Task: estimate the HSE06-D3(BJ)//r2SCAN+rVV10 result for the reaction O-H* + Si(OMe)4 → O-Si(OMe)3* + MeOH (first ligand exchange) on α-cristobalite SiO2(101) with 4.9 single silanols per nm² (1.63 nm² cell) (remark: not checked against measurements).
Answer: adsorption energy before reaction (negative if bound) -1.14 eV, reaction energy (from the separated reactants to the separated products) -0.80 eV, reaction energy (from the separated reactants to the separated products, at the best site found) -0.97 eV, reaction energy (from the separated reactants to the adsorbed products, before desorption) -0.98 eV and desorption energy of the gaseous product 0.18 eV

Task: estimate the ωB97M-V//r2SCAN+rVV10 with a CCSD(T) cluster correction result for the reaction SiH3CH3(g) + H* → SiH2CH3* + H2(g) (exchange with a surface group; the two bonds swap partners) at a surface Si atom on H-terminated Si(111) (surface supercell of 1.15 nm²) (remark: not checked against measurements).
Answer: adsorption energy before reaction (negative if bound) -0.22 eV, reaction energy (from the separated reactants to the separated products) -0.21 eV, reaction energy (from the separated reactants to the adsorbed products, before desorption) -0.25 eV and desorption energy of the gaseous product 0.04 eV